With r²SCAN, we obtain for Ag3 La1 Zn2 (P63/mmc) a formation energy of -0.21 eV/atom.
With r²SCAN, we obtain for a (001) film of Cu1 Ni1 Te1 (about 12 Å thick, orientation given in the ordered crystal's axes, with iron in place of the outermost copper) a net magnetic moment of 0.60 μB/atom.
With GW (G₀W₀@PBEsol), we obtain for a neutral Te vacancy (next to 1 Ca, 3 Pb and 2 Sn) in CaPb2SnTe4 (P2/m) (32-atom cell) a computed widest gap near the Fermi level of 0.915 eV and a computed gap between filled and empty levels of 0.915 eV.
With WC, we obtain for the (001) surface of AgPbAsS3 (P21/c) (10.9 Å film) an ionization energy of 5.30 eV.
With EAM (force field), we obtain for the (311) Ta1 W1 surface (Fd-3m) (7.7 Å thick film) a surface energy of 2.80 J/m2.
Calculations on a neutral Cu monovacancy in Cu1 Ni3 Sb1 Sn2 (Cm) (35-site supercell, all Δμ = 0 relative to the elemental phases) with PBEsol yield a formation energy of 0.62 eV.
With rev-vdW-DF2, we obtain for a neutral Mo-on-S antisite (site 3 of 6) in Mo1 S3 Se1 Ta1 (P3m1) (36-site supercell, all Δμ = 0 relative to the elemental phases) (remark: doubtful: it includes the strain energy of another functional's geometry) a formation energy of 4.25 eV.
With r²SCAN, we obtain for Ba2 Hf1 O14 Sn4 Zr1 (C2) a mean electron effective mass of 0.43 m_e.
Calculations on a neutral Nb monovacancy in Hf1 Nb1 Ta1 (P3m1) (27-site supercell, all Δμ = 0 relative to the elemental phases) with rMS-RPBEl (remark: doubtful: it includes the strain energy of another functional's geometry) yield a formation energy of 2.33 eV.
With r²SCAN, we obtain for zirconium orthogermanate (ZrGeO4) (I41/amd) an elastic constant C44 of 91.63 GPa, a Poisson's ratio (Hill average) of 0.314, a longitudinal speed of sound in a polycrystal of 7.895 km/s, a transverse speed of sound in a polycrystal of 4.115 km/s and an elastic Debye temperature of 602.0 K.
With PBEsol, we obtain for the (100) Ag1 Ga1 Zn1 surface (I4mm) (12.1 Å thick film) a work function of 4.16 eV.
With r²SCAN, we obtain for an In-on-Ga substitution in Ga1 Mn2 Zn5 (Pbam) (1 in every 4 substituted) (remark: doubtful) a substitution energy of 0.64 eV.